Computed values

With SG4, we obtain for As3 B1 Ga1 In3 P2 [C2, monoclinic] (remark: doubtful: it includes the strain energy of another functional's geometry) an energy of mixing from In3Ga2P2As3 and In3B2P2As3 in the Imm2 structure of -15.54 meV/atom. With DFT (PBEsol), we obtain for As6 B1 Ga3 In6 P4 [C2, monoclinic] (remark: doubtful: it relaxed to a cell whose proportions differ from the given one's by over 8%) an energy of mixing from In3Ga2P2As3 and In3B2P2As3 in the Imm2 structure of -3.531 meV/atom.